DFT results

1. intermetallic Ca₃Zn₂Al₉ (Immm): DFT-r2SCAN real part of the dielectric function at 633 nm -3.0, Im(ε) at 633 nm 32
2. Bi2ZnF12 (P-1): r2SCAN+rVV10 effective mass of holes at an angle of 6° to [11̄0] 7.4 m0, effective mass of holes at an angle of 12° to [110] 30 m0
3. MgPdSn4 (I4/mcm): DFT-r2SCAN stiffness coefficient c11 102 GPa, stiffness coefficient c12 32.5 GPa, stiffness coefficient c13 44.4 GPa, stiffness coefficient c33 64.4 GPa, stiffness coefficient c44 4.0 GPa, stiffness coefficient c66 30.9 GPa
4. intermetallic Ba₂Ag₆ZnGa (R3̄m): DFT-r2SCAN (remark: metallic, and in good metals electrons carry most of the heat) bulk modulus divided by modulus of rigidity 3.36, longitudinal sound velocity 3.25 km s⁻¹, transverse sound velocity 1.50 km s⁻¹, average acoustic velocity 1.69 km s⁻¹, characteristic Debye temperature Θ 172 K, minimum lattice thermal conductivity 0.41 W/m·K
5. TaVCrRu (F-43m): DFT-r2SCAN orbital-resolved DOS at EF for Ta 5d (eV⁻¹ per Ta atom) 0.20, orbital-resolved DOS at EF for V 3d (eV⁻¹ per V atom) 0.27, orbital-resolved DOS at EF for Cr 3d (eV⁻¹ per Cr atom) 0.40, orbital-resolved DOS at EF for Ru 4d (eV⁻¹ per Ru atom) 0.14
6. TaMoO4 (I41md): r2SCAN+U magnitude of the Mo quadrupole coupling constant 7.05 MHz, position of the highest-frequency peak in the molybdenum NQR spectrum 2.06 MHz
7. intermetallic LuOs₂Al₁₀ (Cmcm): DFT-r2SCAN 3p-projected electron count per Al site in the occupied bands 2.1, aluminum 3p band centre (filled states only, Fermi level at zero) -4.13 eV
8. ordered NaIn₀.₅Ga₀.₅O₂ (P2/m): DFT-r2SCAN average Bader charge of Na 0.86 e, average Bader charge of In 1.88 e, average Bader charge of Ga 1.92 e, average Bader charge of O -1.38 e
9. CaGeF (R3̄m): r2SCAN + spin-orbit coupling valence-band ΔSO 0.22 eV, valence-band spin splitting 0.00 meV, spin-splitting parameter α of the valence band 0.00 eV Å, energy separation of the spin-split conduction bands 0.00 meV, conduction-band spin-splitting constant α 0.00 eV Å
10. uranium scandium antimonide U₃ScSb₅ (P6₃/mcm): r2SCAN+rVV10 DOS at the Fermi level 0.59 per eV per atom
11. InGa3 (Fm-3m): DFT-r2SCAN DOS at the Fermi level 0.38 per eV per atom
12. Rh2TaAl (I4/mmm): DFT-r2SCAN orbital-resolved DOS at EF for Rh 4d (eV⁻¹ per Rh atom) 0.31, orbital-resolved DOS at EF for Ta 5d (eV⁻¹ per Ta atom) 0.52, orbital-resolved DOS at EF for Al 3p (eV⁻¹ per Al atom) 0.14
13. intermetallic Pd₅Pt (Cmmm): DFT-r2SCAN bulk modulus 196 GPa
14. Zr4GaAlC2 (P-6m2): DFT-r2SCAN stiffness coefficient c11 278 GPa, stiffness coefficient c12 69.3 GPa, stiffness coefficient c13 68.9 GPa, stiffness coefficient c33 237 GPa, stiffness coefficient c44 91.3 GPa
15. Zn₂SiTe₄ (I4̄2m): r2SCAN+rVV10 Te 5p-band center vs. VBM (occupied states) -2.31 eV
16. Zr₂NiPtCu₂In₂ (P4̄m2): DFT-r2SCAN interband contribution to ε2 at 0.5 eV 6.7, interband contribution to ε2 at 0.75 eV 21, interband contribution to ε2 at 1 eV 42, interband contribution to ε2 at 1.25 eV 31, interband contribution to ε2 at 1.5 eV 25, interband contribution to ε2 at 2 eV 15
17. NbS₂Cl₂ (C2/m): r2SCAN+rVV10 shifted to the HSE06 gap refractive index n for 589 nm light polarised normal to (001) 2.42, real part of the refractive index for E ∥ a at 589 nm 2.55, b-axis refractive index at 589 nm 2.75
18. intermetallic Ta₆NbPd (Cmmm): DFT-r2SCAN average Bader charge of Ta 0.20 e, average Bader charge of Nb 0.11 e, average Bader charge of Pd -1.33 e
19. Sc2CuSe (Cmcm): DFT-r2SCAN shear modulus μ 46.5 GPa, Young's modulus E 119 GPa, Poisson's ratio (μ) 0.28, density 5.05 g cm⁻³, bulk modulus (K) 89.4 GPa, universal anisotropic index 0.94
20. intermetallic Pt₆ZnIn (P4/mmm): DFT-r2SCAN bulk modulus 227 GPa
21. ordered Hf₀.₅Ti₂.₅C₂ (C2/m): DFT-r2SCAN bulk modulus 180 GPa
22. platinum tin selenide Pt₂SnSe₆ (C2/m): r2SCAN+rVV10 hole effective mass mh* at 6° from [100] 0.27 m0, hole eff. mass (b direction) 1.6 m0, hole effective mass at 6° from the normal to the ab plane 1.8 m0
23. strontium nickel silicide SrNi₂Si (Pmmn): DFT-r2SCAN bulk modulus 78 GPa
24. ScNi4Ir (F-43m): DFT-r2SCAN L* value 81, color coordinate a* 2, b* -2, colour coordinate C* (CIELAB) 3